Computed values

With r2SCAN, we obtain for BaNi2Ga3 in Cmcm a formation energy of -0.48 eV/atom.